{"formula": "Ni4 Ru1 Y1", "sg": "#65", "xc": "r2SCAN", "net moment [μB per atom]": 0.53}
{"formula": "NiTi(PO4)2", "sg": "R3", "xc": "r2SCAN+U", "volume [Å³ per atom]": 11.9}